Computed values

crystal & system & method & remark & result \\
\hline
C$_{3}$H$_{8}$NO$_{2}$⁺ in water & singlet, protonated at amine N and carboxyl O; ligand, in any protonation state: β-alaninate & ωB97M-V/SMD//B3LYP-D4 with no outer waters & - & IAO partial charge of the most negatively charged donor atom -0.60 e; highest IAO charge on any H atom 0.432 e \\
gaseous Ru(allyl)I(CO)⁺ & cation of: (allyl)(carbonyl)iodoruthenium & ωB97M-V//ωB97X-D3(BJ) & - & spin degeneracy of the electronic ground state 2 \\
isolated neutral He–Ca atom pair & lowest electronic state obtained, classical binary collision, repulsive part of the potential only, helium on calcium at rest, incident energy in the lab frame & scalar-relativistic r2SCAN & not checked against measurements & nuclear stopping cross section at 110 eV 23.9 eV Å²; nuclear stopping cross section at 330 eV 31.8 eV Å²; nuclear stopping cross section at 1100 eV 37.6 eV Å²; nuclear stopping cross section at 3300 eV 33.7 eV Å² \\
elementary step *AlH$_{2}$(N(CH$_{3}$)$_{2}$) → *AlH$_{2}$ + *N(CH$_{3}$)$_{2}$ on the (110) surface of molybdenum & - & harmonic transition-state theory on r2SCAN+rVV10//rev-vdW-DF2 & the same calculation in rev-vdW-DF2 missed its lab check on barriers & decadic logarithm of the forward rate coefficient in s⁻¹ at 200 °C 7.8; decadic logarithm of the forward rate coefficient in s⁻¹ at 300 °C 8.8; decadic logarithm of the forward rate coefficient in s⁻¹ at 400 °C 9.4; log10 of the reverse rate constant in s⁻¹ at 300 °C, per site at unit coverages 7.7; base-10 logarithm of the reactive sticking coefficient at 300 °C 0.0 \\